Simulation summary

| Formula | Space group | Case | Theory | Result |
|---|---|---|---|---|
| Cr4ZnC2P | P-6m2 | In substituting for Zn, 1 in 4 | HSE | D(E) averaged from about 0.4 eV below to about 0.4 eV above EF 0.328 states/eV per atom; spin polarization near the Fermi level 5.81 %; net spin magnetization integrated over the cell 42.03 μB; maximum site-projected spin moment 2.754 μB |
| Gd2O2Te | I4/mmm, #139 | (101) facet, thickness t = 11.2 Å | PBEsol+SOC | E_vac − E_CBM 2.1 eV |
| ScTe4 | - | (100)-cut slab, approximately 13 Å thick, with Se on the outermost Te sites | SCAN+rVV10 | E_vac − EF 5.4 eV |
| Cs2PtF4Cl2 | I4/mmm | (100) surface, 13.9 Å film | DFT-LDA | calculated minimum vertical band gap 1.946 eV |